With hybrid DFT (HSE06), we obtain for monoclinic InBaLiO₃ (P2₁/m, #11) a calculated smallest direct gap of 4.34 eV and a calculated fundamental gap including spin–orbit effects of 4.28 eV.
Calculations on trigonal FeMg₂AmH₈ (P3̄m1, #164) with hybrid DFT (HSE06) yield a calculated smallest direct gap of 1.24 eV.
With hybrid DFT (HSE06), we obtain for rhombohedral CaTl₃Rb₃Cl₈ (R3̄m, #166) a calculated smallest direct gap of 5.02 eV, a calculated fundamental gap including spin–orbit effects of 4.61 eV and a calculated direct band gap with SOC of 4.83 eV.
Calculations on Rb3Sc2PuSe6 (C2/m) with hybrid DFT (HSE06) yield a calculated smallest direct gap of 2.63 eV.
Calculations on monoclinic C₁₀H₈Br₂Cl₂CuN₂ (P2₁/c, #14) with hybrid DFT (HSE06) yield a calculated smallest direct gap of 3.70 eV.
Calculations on trigonal BaSbAsO₆ (P312, #149) with hybrid DFT (HSE06) yield a calculated smallest direct gap of 5.12 eV, a calculated fundamental gap including spin–orbit effects of 4.97 eV and a calculated direct band gap with SOC of 5.10 eV.
With hybrid DFT (HSE06), we obtain for monoclinic SnLa₂K₂S₆ (C2/m, #12) a calculated smallest direct gap of 2.55 eV, a calculated fundamental gap including spin–orbit effects of 2.38 eV and a calculated direct band gap with SOC of 2.55 eV.
Calculations on AgGaP2S6 (Pbca) with r2SCAN+rVV10 yield a calculated smallest direct gap of 2.60 eV.